First-principles data

| compound | space group | system | functional | atomic volume [Å³/atom] |
|---|---|---|---|---|
| KAuAl₂O₄ | P-6m2 | 1:1 superlattice | r2SCAN meta-GGA | 11.0 |